Calculated properties

[DFT-HSE06] ThRuAsN (P4/nmm): theoretical band-gap energy = 0.0 eV
[DFT-r2SCAN] Zr4Ti2Sn3C3 (C2/c): Zr 4d electron count per atom (filled states) = 3.0, DOS-weighted average of E − EF over occupied Zr 4d states = -2.93 eV, Ti 3d electron count per atom (filled states) = 2.8, DOS-weighted average of E − EF over occupied Ti 3d states = -2.42 eV, Sn 5s electron count per atom (filled states) = 1.4, DOS-weighted average of E − EF over occupied Sn 5s states = -7.73 eV
[r²SCAN+rVV10] Co2HfNb4Se12 (C2/m): main component Vzz of the EFG tensor at Co = -3.35 ×10²¹ V/m², asymmetry parameter of the electric field gradient at Co = 0.56, Co NQCC (absolute value) = 34.0 MHz, highest Co NQR frequency = 7.05 MHz, main component Vzz of the EFG tensor at Hf = 34.4 ×10²¹ V/m², asymmetry parameter of the electric field gradient at Hf = 0.30
[DFT-r2SCAN] Ta6Mn5Ru (Immm): density of states at the Fermi level with spin-orbit coupling = 0.22 per eV per atom, E_coh with spin-orbit coupling = 5.81 eV atom⁻¹
[r²SCAN+rVV10] RbK2BiBr6 (R3): elastic modulus c15 = 0.8 GPa
[DFT-r2SCAN] BaLaZnRuO6 (P1): incompressibility = 151 GPa
[DFT-r2SCAN] NaSr4B3N6 (Im-3m): VB1–VB2 splitting = 0.00 eV
[DFT-r2SCAN] Lu2MoO6 (C2/c): effective mass of electrons = 8.60 m0